{"formula": "Hf(NEt2)4 adsorbed on amorphous SiO2 with 4.1 Si-CH3 per nm²", "case": "not dissociated, surface concentration 0.34E14 cm-2", "xc": "rev-vdW-DF2//r²SCAN+rVV10", "remark": "not checked against measurements; one small patch, and a learned potential made the glass", "adsorption energy (negative if bound) [eV]": -0.69}
{"formula": "electron-attachment-induced fragmentation of vapor-phase PdO(OH) into Pd(OH)⁻ and neutral O", "xc": "r²SCAN-D4//ωB97X-D3(BJ)", "remark": "not checked against measurements", "thermochemical threshold energy at 0 K [eV]": 2.07}
{"formula": "Bi in place of Cu at a Σ5 symmetric tilt grain boundary in FCC Cu (boundary plane (210), tilt axis [001])", "case": "1 Bi atom per 0.14 nm² of GB, loaded normal to the GB at 0 K, lateral dimensions fixed, 30-site bicrystal, minimum width 3.6 Å, GB spacing 12 Å, strain relative to the clean bicrystal length, tension positive", "xc": "DFT (r2SCAN)", "remark": "not fully relaxed", "normal stress (at 20.25% strain) [GPa]": 7.3, "normal stress (at 21% strain) [GPa]": 6.8}
{"formula": "amorphous HfO2 surface bearing 6.7 OH groups per nm²", "case": "tetrakis(dimethylamido)hafnium adsorbed on a full inhibitor layer of acetylacetone (enol) (bound by Hacac + OH* → C5H7O2* + H2O; 3.3 per nm²), 1.19 nm² supercell, gas pressure 10 Pa", "xc": "transition-state theory on rev-vdW-DF2//r²SCAN+rVV10", "remark": "not checked against measurements; one patch of a glass that a learned potential made; with estimated vibrations", "log10 of the equilibrium fractional coverage by the intact molecule, ignoring reactions (250 °C)": -10.0}